Crystal  Space group  Case  Theory  Remark  Calculated band gap [eV]  measured
intermetallic NiCuAl  Imma, No. 74  at 1.5 GPa  rVV10  -  0.00  -
SnSi5C6  P-4m2, No. 115  -  HSE  -  1.94  -
intermetallic MnNi2Ga  P4/mmm, No. 123  -  GGA-PBEsol  not the ground state  0.00  MnNi2Ga (phase not stated): band gap = 0 eV (metallic, no gap)
intermetallic La6CoSn2  P-62m, No. 189  +1.5% biaxial strain in the (0001) plane  v2-sregTM  -  0.00  -
intermetallic Co4Ni3Ga  I4/mmm, No. 139  +1% biaxial strain in the (001) plane, other dimensions held  GGA-PBEsol  -  0.00  -
chalcopyrite MgSiP2  I-42d, No. 122  -0.5% uniaxial strain along [100]  HSE  -  2.03  unstrained MgSiP2 (chalcopyrite, I-42d): band gap = 2.03 eV (298 K, pseudodirect, E perpendicular to c, photoconductivity)
Sc2W2BC2  P1  -1.6% biaxial strain in the (001) plane  HSE03  -  0.00  -
cesium indium fluoride (Cs2InF5)  P4/mmm, No. 123  +0.75% biaxial strain in the (001) plane  LDA  -  4.90  -
cubic Ag3PO4  -  +2.25% biaxial strain in the (001) plane  HSE  -  1.77  -
Y3Ru2Zn4  C2/m  +3% biaxial strain in the (001) plane, other dimensions held  HSEsol  -  0.00  -
intermetallic Cu2Ag6In  Immm, No. 71  -  LDA  -  0.00  -
La2YO2  I4/mmm  -  MS-PBEl  -  0.00  -
YCuAlGa  Cmc21  -  HSE  -  0.00  -
K2CuC2O6  Fdd2, No. 43  at 6 GPa  HSE  -  3.97  -
normal spinel MgAl2O4  -  -1.5% biaxial strain in the (110) plane  GGA-PBEsol  -  5.29  -
Cu3AsSe4  Pm  -  r²SCAN  -  0.00  Cu3AsSe4 (I-42m): band gap = 0.88 eV (298 K)